Calculated properties

Compound, Space group, Method, Remark, Atomic volume [Å^3/atom]
BaInGeH, P3m1, r²SCAN, -, 23.9
Ti3RuPt2Fe3Al3, Imm2, r²SCAN, doubtful, 13.5
CuBiZrS4, #74, GGA-PBEsol, -, 21.6
ordered Ba0.5Ca0.5WO4, #82, PET-OMAD-S (machine-learned potential), -, 14.7